DFT results

Crystal	Symmetry	Method	Calculated band gap [eV]
GaAl2PN2	P3m1	MVS	0.0